NbWTe4 (space group P-6m2), [1-100] axis strained uniaxially by +1.2%; rev-vdW-DF2; mean transverse strain -0.313 %
Li2MnF4 (space group P4_322); PBE+U; lattice constant a 6.110 Å; lattice constant c 8.553 Å
Ti3WIrCu5 (space group Amm2), under 8 GPa; BLYP; density of states within about 0.2 eV of the Fermi level 0.785 states/eV per atom
In3P2As (space group Imm2); PBEsol (remark: without LO-TO splitting); top optical phonon 322 cm-1